Computed values

Cs2UO2Se2 in No. 12; r²SCAN shifted to the HSE06 gap + spin-orbit coupling; long-wavelength index of refraction: 2.13; optical dielectric constant: 4.52; n(589 nm): 2.48; optical birefringence (λ → ∞): 0.381; birefringence at 589 nm: 0.932; direct absorption onset at α = 1 μm⁻¹: 2.15 eV
BaMgZn2F8 in P-1; r²SCAN shifted to the HSE06 gap; long-wavelength index of refraction: 1.46; optical dielectric constant: 2.12; n(589 nm): 1.46; optical birefringence (λ → ∞): 0.030; birefringence at 589 nm: 0.031; V_d: 92
KAgCo2Cl6 in No. 15; r²SCAN+U+rVV10 shifted to the HSE06 gap; long-wavelength index of refraction: 1.76; optical dielectric constant: 3.10; n(589 nm): 1.80; optical birefringence (λ → ∞): 0.047; birefringence at 589 nm: 0.059; V_d: 28
Na5TiCl8 in No. 65; r²SCAN+U+rVV10 shifted to the HSE06 gap; long-wavelength index of refraction: 1.64; optical dielectric constant: 2.70; n(589 nm): 1.67; optical birefringence (λ → ∞): 0.027; birefringence at 589 nm: 0.032; V_d: 34
Cs2RuBr2Cl4 in No. 139; r²SCAN+rVV10 shifted to the HSE06 gap; long-wavelength index of refraction: 2.00; optical dielectric constant: 4.00; n(589 nm): 1.96; optical birefringence (λ → ∞): 0.109; birefringence at 589 nm: 0.284; direct absorption onset at α = 1 μm⁻¹: 1.85 eV
KSn(SO4)F in No. 2; r²SCAN shifted to the HSE06 gap; long-wavelength index of refraction: 1.68; optical dielectric constant: 2.84; n(589 nm): 1.71; optical birefringence (λ → ∞): 0.033; birefringence at 589 nm: 0.038; V_d: 32
MgScO(BO3) in No. 26; r²SCAN shifted to the HSE06 gap; long-wavelength index of refraction: 1.77; optical dielectric constant: 3.12; n(589 nm): 1.79; optical birefringence (λ → ∞): 0.053; birefringence at 589 nm: 0.057; V_d: 53
RbP2IO8 in No. 12; r²SCAN shifted to the HSE06 gap; long-wavelength index of refraction: 1.89; optical dielectric constant: 3.57; n(589 nm): 1.97; optical birefringence (λ → ∞): 0.102; birefringence at 589 nm: 0.128; V_d: 15
KPb2Br5 in No. 140; r²SCAN+rVV10 shifted to the HSE06 gap; long-wavelength index of refraction: 2.20; optical dielectric constant: 4.85; n(589 nm): 2.31; optical birefringence (λ → ∞): 0.064; birefringence at 589 nm: 0.076; V_d: 16 [lab value: KPb2Br5 (monoclinic, P21/c): refractive index 2.247 (at 630 nm, greatest principal value)]
NaLiTlSb in No. 216; r²SCAN shifted to the HSE06 gap; long-wavelength index of refraction: 5.50; optical dielectric constant: 30.3; n(589 nm): 2.33; direct absorption onset at α = 1 μm⁻¹: 0.90 eV; calculated onset energy in excess of the band gap E_g: 0.18 eV; direct absorption onset at α = 10 μm⁻¹: 1.17 eV
CsMgAuSe2 in No. 67; r²SCAN+rVV10 shifted to the HSE06 gap; long-wavelength index of refraction: 2.26; optical dielectric constant: 5.10; n(589 nm): 2.38; optical birefringence (λ → ∞): 0.084; birefringence at 589 nm: 0.093; V_d: 13
CoHfF6 in No. 166; r²SCAN+U shifted to the HSE06 gap; long-wavelength index of refraction: 1.44; optical dielectric constant: 2.08; n(589 nm): 1.45; optical birefringence (λ → ∞): 0.004; birefringence at 589 nm: 0.004; V_d: 73
BaSrMgAsP in No. 36; r²SCAN+rVV10 shifted to the HSE06 gap; long-wavelength index of refraction: 2.74; optical dielectric constant: 7.53; n(589 nm): 3.24; optical birefringence (λ → ∞): 0.047; birefringence at 589 nm: 0.153; direct absorption onset at α = 1 μm⁻¹: 1.80 eV
cubic gadolinium aluminate; r²SCAN shifted to the HSE06 gap; long-wavelength index of refraction: 2.04; optical dielectric constant: 4.18; n(589 nm): 2.08; V_d: 38; direct absorption onset at α = 1 μm⁻¹: 4.59 eV; calculated onset energy in excess of the band gap E_g: 0.07 eV
Na2Sn2S3 in No. 8; r²SCAN+rVV10 shifted to the HSE06 gap; long-wavelength index of refraction: 2.59; optical dielectric constant: 6.68; n(589 nm): 3.04; optical birefringence (λ → ∞): 0.206; birefringence at 589 nm: 0.366; direct absorption onset at α = 1 μm⁻¹: 2.07 eV
SrCaCdP2 in No. 36; r²SCAN+rVV10 shifted to the HSE06 gap; long-wavelength index of refraction: 2.87; optical dielectric constant: 8.23; n(589 nm): 3.35; optical birefringence (λ → ∞): 0.070; birefringence at 589 nm: 0.163; direct absorption onset at α = 1 μm⁻¹: 1.98 eV
KCuCoCl5 in No. 15; r²SCAN+U+rVV10 shifted to the HSE06 gap; long-wavelength index of refraction: 1.86; optical dielectric constant: 3.46; n(589 nm): 2.03; optical birefringence (λ → ∞): 0.263; birefringence at 589 nm: 0.527; direct absorption onset at α = 1 μm⁻¹: 2.28 eV
Cs2Bi2Al2O7 in P-3m1; r²SCAN shifted to the HSE06 gap; long-wavelength index of refraction: 1.80; optical dielectric constant: 3.26; n(589 nm): 1.84; optical birefringence (λ → ∞): 0.043; birefringence at 589 nm: 0.051; V_d: 28
Pb8Zr5Ti3O24 in No. 6; r²SCAN shifted to the HSE06 gap; long-wavelength index of refraction: 2.34; optical dielectric constant: 5.50; n(589 nm): 2.43; optical birefringence (λ → ∞): 0.052; birefringence at 589 nm: 0.062; V_d: 21
Cs4AmF10 in C2/m; r²SCAN shifted to the HSE06 gap; long-wavelength index of refraction: 1.58; optical dielectric constant: 2.51; n(589 nm): 1.63; optical birefringence (λ → ∞): 0.069; birefringence at 589 nm: 0.084; direct absorption onset at α = 1 μm⁻¹: 3.28 eV
ErPS4 in No. 142; r²SCAN shifted to the HSE06 gap; long-wavelength index of refraction: 2.37; optical dielectric constant: 5.61; n(589 nm): 2.48; optical birefringence (λ → ∞): 0.053; birefringence at 589 nm: 0.060; V_d: 17
Li3ErSc2Se6 in No. 12; r²SCAN shifted to the HSE06 gap; long-wavelength index of refraction: 2.56; optical dielectric constant: 6.56; n(589 nm): 2.78; optical birefringence (λ → ∞): 0.153; birefringence at 589 nm: 0.235; direct absorption onset at α = 1 μm⁻¹: 3.04 eV
ScRuH3 in No. 36; r²SCAN shifted to the HSE06 gap; long-wavelength index of refraction: 3.61; optical dielectric constant: 13.0; n(589 nm): 4.30; optical birefringence (λ → ∞): 0.206; birefringence at 589 nm: 0.113; direct absorption onset at α = 1 μm⁻¹: 1.71 eV
MnAs3O9 in C2221; r²SCAN+U shifted to the HSE06 gap; long-wavelength index of refraction: 1.93; optical dielectric constant: 3.73; n(589 nm): 2.05; optical birefringence (λ → ∞): 0.145; birefringence at 589 nm: 0.259; direct absorption onset at α = 1 μm⁻¹: 2.30 eV
AgCu(BF4)2 in P-3m1; r²SCAN shifted to the HSE06 gap; long-wavelength index of refraction: 1.41; optical dielectric constant: 1.99; n(589 nm): 1.42; optical birefringence (λ → ∞): 0.002; birefringence at 589 nm: 0.002; V_d: 76
Li2PdI6 in No. 162; r²SCAN+rVV10 shifted to the HSE06 gap; long-wavelength index of refraction: 2.89; optical dielectric constant: 8.37; n(589 nm): 2.65; optical birefringence (λ → ∞): 0.265; birefringence at 589 nm: 0.453; direct absorption onset at α = 1 μm⁻¹: 1.34 eV
AgVO2(SeO3) in No. 57; r²SCAN shifted to the HSE06 gap; long-wavelength index of refraction: 2.23; optical dielectric constant: 4.97; n(589 nm): 2.47; optical birefringence (λ → ∞): 0.255; birefringence at 589 nm: 0.584; direct absorption onset at α = 1 μm⁻¹: 1.88 eV
ordered GeTe0.875Se0.125 in No. 160; r²SCAN+rVV10 shifted to the HSE06 gap; long-wavelength index of refraction: 5.69; optical dielectric constant: 32.4; n(589 nm): 5.76; optical birefringence (λ → ∞): 0.497; birefringence at 589 nm: 0.620; direct absorption onset at α = 1 μm⁻¹: 0.92 eV
LiCrHfSe4 in P2/m; r²SCAN shifted to the HSE06 gap; long-wavelength index of refraction: 2.97; optical dielectric constant: 8.83; n(589 nm): 3.87; optical birefringence (λ → ∞): 0.524; birefringence at 589 nm: 1.215; direct absorption onset at α = 1 μm⁻¹: 1.58 eV
MgHfIrAl in F-43m; r²SCAN shifted to the HSE06 gap; long-wavelength index of refraction: 3.96; optical dielectric constant: 15.7; n(589 nm): 5.09; direct absorption onset at α = 1 μm⁻¹: 2.06 eV; calculated onset energy in excess of the band gap E_g: 0.54 eV; direct absorption onset at α = 10 μm⁻¹: 2.33 eV
CaYAgTe3 in No. 11; r²SCAN+rVV10 shifted to the HSE06 gap; long-wavelength index of refraction: 2.88; optical dielectric constant: 8.32; n(589 nm): 3.35; optical birefringence (λ → ∞): 0.060; birefringence at 589 nm: 0.190; direct absorption onset at α = 1 μm⁻¹: 1.88 eV
RbLi2AsS4 in No. 121; r²SCAN shifted to the HSE06 gap; long-wavelength index of refraction: 2.05; optical dielectric constant: 4.19; n(589 nm): 2.12; optical birefringence (λ → ∞): 0.022; birefringence at 589 nm: 0.026; V_d: 19